α-zirconium (r2SCAN-relaxed structure) was studied in r2SCAN + SOC, where its mean Fermi velocity equals 4.80 ×10⁵ m/s.
Within LAK, L12 Pt$_3$Ga (r2SCAN-relaxed structure) (remark: the lattice has imaginary phonons at 295 K in one or more functionals) is found to have a mean Fermi velocity of 4.03 ×10⁵ m/s.
Within LAK, B20 cobalt monosilicide in P2$_1$3, no. 198 (r2SCAN-relaxed structure) is found to have a mean Fermi velocity of 1.72 ×10⁵ m/s.
Within LAK, LaAuBi2 in P4/nmm (r2SCAN structure) (remark: without dispersion, so weakly bound layers or chains may lie too far apart) is found to have a mean Fermi velocity of 8.88 ×10⁵ m/s.
LuMo$_6$Se$_8$ in R-3, no. 148 (r2SCAN-relaxed structure) was studied in DFT (PBEsol), where its mean Fermi velocity equals 1.75 ×10⁵ m/s.
NbNiGe in Pnma, no. 62 (r2SCAN-optimized geometry with lattice parameters b < a < c) was studied in r2SCAN + SOC, where its mean Fermi velocity equals 2.71 ×10⁵ m/s.
ZrCu$_4$Ag in F-43m, no. 216 (r2SCAN-relaxed structure) was studied in r2SCAN + SOC, where its mean Fermi velocity equals 4.03 ×10⁵ m/s.
ScAg$_2$ in I4/mmm, no. 139 (r2SCAN-relaxed structure) was studied in r2SCAN + SOC, where its mean Fermi velocity equals 6.55 ×10⁵ m/s.
Within DFT (PBEsol), β-W-type Nb$_3$In (r2SCAN-relaxed structure) (remark: the lattice has imaginary phonons at 295 K in one or more functionals) is found to have a mean Fermi velocity of 2.81 ×10⁵ m/s.
Ca5Ir in Pnma (r2SCAN structure, axes c < a < b) was studied in HSE06 hybrid DFT, where its mean Fermi velocity equals 4.64 ×10⁵ m/s.
Within LAK, Nb$_2$Se in C2/m, no. 12 (crystal structure from r²SCAN, cell edges b, c, a in order of increasing length) is found to have a mean Fermi velocity of 3.13 ×10⁵ m/s.
Within r2SCAN meta-GGA, YNi$_4$Si in Cmmm, no. 65 (r2SCAN-relaxed structure, c < a < b) is found to have a mean Fermi velocity of 4.46 ×10⁵ m/s.